DFT results

Task: estimate the r2SCAN result for a Si dangling bond (backed by two Ge and one Si) with added OH near the interface of HfO2/SiO2 on Si0.75Ge0.25(001) strained to Si (0.6 Å into the Si0.75Ge0.25 from interface 4, the lower (001) face of Si0.75Ge0.25 against SiO2) (remark: one site in one model; the site was built around H, so may be tight; a lower structure may be missing; not checked against measurements).
Answer: binding energy (positive if bound) relative to a free OH radical (charge 0 before and after) 4.33 eV, binding energy (positive if bound) relative to a free OH radical (Fermi level at the VBM of Si0.75Ge0.25) 4.33 eV, binding energy (positive if bound) relative to a free OH radical (Fermi level at mid-gap of Si0.75Ge0.25) 4.32 eV and binding energy (positive if bound) relative to a free OH radical (Fermi level at the CBM of Si0.75Ge0.25) 4.04 eV